Q: What does ωB97M-V/SMD//B3LYP-D4 give for F⁻ attack on a Sc(OH)F(H2O)-NHSc(OH)2(H2O) cluster representing ScN with Sc–N bond rupture in aqueous medium (plus 3 explicit H2O, etchant conc. 1 M, route beginning with attachment of the incoming group to the metal) (remark: this method missed its lab check; the change with temperature is unreliable; the metal has fewer neighbors than in many solids, so may react far more easily than its film; the metal may hold too few waters; ωB97M-V's barriers on metals are below measured ones; forms with a further bridge, which can be much lower, were left out)?
A: The overall free-energy barrier ΔG‡ (80 °C, largest climb from the reactants or any earlier minimum) is 46.1 kJ mol⁻¹ and the lg(k/s⁻¹) per bond from Eyring theory at 80 °C and c(etchant) = 1 mol/L is 6.0.

Q: What does ωB97M-V/SMD//B3LYP-D4 give for the aqueous cleavage of the Si-C bond of SiF3-C2H5 (a cluster model of a low-k film, as made or after a plasma) by OH⁻ (3 further explicit waters, etchant at 1 mol/L, associative path) (remark: this method missed its lab check; the change with temperature is unreliable)?
A: The overall free-energy barrier ΔG‡ (80 °C, largest climb from the reactants or any earlier minimum) is 143.0 kJ mol⁻¹ and the lg(k/s⁻¹) per bond from Eyring theory at 80 °C and c(etchant) = 1 mol/L is -8.3.

Q: What does ωB97M-V/SMD//B3LYP-D4 give for the wet-etch step in which aqueous HF cleaves the Si-H bond on silicon (modeled as the cluster Si(SiH3)3-H) (extra explicit waters: 4, etchant: 1 M, mechanism: associative) (remark: this method missed its lab check; the change with temperature is unreliable)?
A: The overall free-energy barrier ΔG‡ (80 °C, largest climb from the reactants or any earlier minimum) is 102.3 kJ mol⁻¹ and the lg(k/s⁻¹) per bond from Eyring theory at 80 °C and c(etchant) = 1 mol/L is -2.3.

Task: estimate the ωB97M-V/SMD//B3LYP-D4 result for the aqueous cleavage of the Si-O bond of SiF3-OSiH3 (a cluster model of SiO2) by H3PO4 (1 further explicit water, etchant at 1 mol/L, associative path) (remark: this method missed its lab check; the change with temperature is unreliable).
Answer: overall free-energy barrier ΔG‡ (80 °C, largest climb from the reactants or any earlier minimum) 65.6 kJ mol⁻¹, lg(k/s⁻¹) per bond from Eyring theory at 80 °C and c(etchant) = 1 mol/L 3.2, overall free-energy barrier ΔG‡ (160 °C, largest climb from the reactants or any earlier minimum) 81.7 kJ mol⁻¹ and lg(k/s⁻¹) per bond from Eyring theory at 160 °C and c(etchant) = 1 mol/L 3.1

Q: What does ωB97M-V/SMD//B3LYP-D4 give for the breaking of the Si-O bond in a cluster model of SiO2, Si(OH)3-OSiH3, by H3PO4 with H3O⁺ participation in the aqueous phase (1 M pre-complexed etchant, +3 explicit H2O, associative route) (remark: this method missed its lab check; the change with temperature is unreliable; a lower path may exist)?
A: The overall free-energy barrier ΔG‡ (80 °C, largest climb from the reactants or any earlier minimum) is 87.8 kJ mol⁻¹, the log₁₀(k_TST/s⁻¹) per bond (80 °C, [preassociated etchant] = 1 M) is -0.1, the overall free-energy barrier ΔG‡ (160 °C, largest climb from the reactants or any earlier minimum) is 105.8 kJ mol⁻¹ and the log₁₀(k_TST/s⁻¹) per bond (160 °C, [preassociated etchant] = 1 M) is 0.2.

Q: What does ωB97M-V/SMD//B3LYP-D4 give for the aqueous Si-Si bond oxidation reaction SiH2(OH)-SiH3 + H2SO5 (cluster model of silicon) (multi-step oxidation pathway, 3 extra explicit waters, 1 mol L⁻¹ pre-associated etchant) (remark: this method missed its lab check; the change with temperature is unreliable)?
A: The overall free-energy barrier ΔG‡ (80 °C, largest climb from the reactants or any earlier minimum) is 96.2 kJ mol⁻¹, the log₁₀(k_TST/s⁻¹) per bond (80 °C, [preassociated etchant] = 1 M) is -1.4, the overall free-energy barrier ΔG‡ (130 °C, largest climb from the reactants or any earlier minimum) is 104.7 kJ mol⁻¹ and the log₁₀(k_TST/s⁻¹) per bond (130 °C, [preassociated etchant] = 1 M) is -0.6.

Task: estimate the ωB97M-V/SMD//B3LYP-D4 result for the oxidation of the Si-Si bond in the silicon cluster model SiF3-SiH3 by aqueous H2O2/NH3 (multi-step oxidation pathway, 3 extra explicit waters, 1 mol L⁻¹ pre-associated etchant) (remark: this method missed its lab check; the change with temperature is unreliable; a deeper minimum may come first, from which it would be higher).
Answer: overall free-energy barrier ΔG‡ (80 °C, largest climb from the reactants or any earlier minimum) 43.3 kJ mol⁻¹ and log₁₀(k_TST/s⁻¹) per bond (80 °C, [preassociated etchant] = 1 M) 6.5

Q: What does ωB97M-V/SMD//B3LYP-D4 give for the aqueous oxidation of the Si-Ge bond of Si(GeH3)2F-GeH3 (a cluster model of SiGe) by HO2⁻ (3 further explicit waters, etchant at 1 mol/L, multistep oxidation) (remark: this method missed its lab check; the change with temperature is unreliable; another of the molecules may react from a side branch more easily; ωB97M-V's barriers for Ge and SiGe are far above those from measured etch rates)?
A: The overall free-energy barrier ΔG‡ (80 °C, largest climb from the reactants or any earlier minimum) is 34.7 kJ mol⁻¹ and the lg(k/s⁻¹) per bond from Eyring theory at 80 °C and c(etchant) = 1 mol/L is 7.7.

Q: What does ωB97M-V/SMD//B3LYP-D4 give for the aqueous cleavage of the Si-O bond of Si(NH2)2(OH)-OSiH3 (a cluster model of silicon oxynitride) by two HF (3 further explicit waters, etchant at 1 mol/L, its parts already together, associative path) (remark: this method missed its lab check; the change with temperature is unreliable; probably overstates the barrier, as another protonated group would leave first)?
A: The overall free-energy barrier ΔG‡ (80 °C, largest climb from the reactants or any earlier minimum, even an off-pathway one) is 86.9 kJ mol⁻¹ and the log₁₀(k_TST/s⁻¹) per bond (80 °C, [preassociated etchant] = 1 M) is 0.0.

Q: What does ωB97M-V/SMD//B3LYP-D4 give for the NbO(OH)2-NHNbO(OH)2 + HF reaction in water (Nb–N cleavage, cluster model of an oxidized Nb nitride surface) (plus 3 explicit H2O, etchant conc. 1 M, route beginning with attachment of the incoming group to the metal) (remark: this method missed its lab check; the change with temperature is unreliable; the metal has fewer neighbors than in many solids, so may react far more easily than its film; the metal may hold too few waters; ωB97M-V's barriers on metals are below measured ones; forms with a further bridge, which can be much lower, were left out)?
A: The overall free-energy barrier ΔG‡ (80 °C, largest climb from the reactants or any earlier minimum) is 29.3 kJ mol⁻¹ and the lg(k/s⁻¹) per bond from Eyring theory at 80 °C and c(etchant) = 1 mol/L is 8.5.

Task: estimate the ωB97M-V/SMD//B3LYP-D4 result for neutral Si–N hydrolysis of SiF3-N(SiH3)2 (Si3N4 cluster model) in water (model with 4 extra explicit waters, reacting associatively in pure water) (remark: this method missed its lab check; the change with temperature is unreliable; ωB97M-V's Si-N barriers are far below those from measured etch rates).
Answer: overall free-energy barrier ΔG‡ (80 °C, largest climb from the reactants or any earlier minimum) 43.7 kJ mol⁻¹, common logarithm of the transition-state theory (TST) rate per bond per second in pure water at 80 °C 6.4, overall free-energy barrier ΔG‡ (160 °C, largest climb from the reactants or any earlier minimum) 61.0 kJ mol⁻¹ and common logarithm of the transition-state theory (TST) rate per bond per second in pure water at 160 °C 5.6

Q: What does ωB97M-V/SMD//B3LYP-D4 give for aqueous-phase scission of the silicon–germanium bond in Si(GeH3)(SiH3)(OH)-GeH3 (a molecular model for SiGe) by the HF2⁻ ion (extra explicit waters: 3, etchant: 1 M, mechanism: associative) (remark: this method missed its lab check; the change with temperature is unreliable; ωB97M-V's barriers for Ge and SiGe are far above those from measured etch rates)?
A: The overall free-energy barrier ΔG‡ (80 °C, largest climb from the reactants or any earlier minimum) is 67.7 kJ mol⁻¹ and the lg(k/s⁻¹) per bond from Eyring theory at 80 °C and c(etchant) = 1 mol/L is 2.9.